Computed values

At the BEEF-vdW level, Zn5Pd4Zr (P4/mmm) shows a calculated band gap of 0.00 eV. According to HSE06 hybrid DFT, a (100)-oriented Ni4PdFe surface (C2/m) (7.5 Å thick layer) (remark: doubtful: it includes the strain energy of another functional's geometry) has a surface energy of 1.85 J/m2. At the HSE06 hybrid DFT level, Al_Sn (next to 4 Hf, 4 Nb and 1 Zr) in Sn2Nb2ZrHf (I4mm) (1/10 substitution) shows a density of states within about 0.4 eV of the Fermi level of 0.479 states/eV per atom. According to DFT (PBEsol), Rh3WMg2 (P4/mmm) has a density of states within about 0.4 eV of the Fermi level of 0.616 states/eV per atom.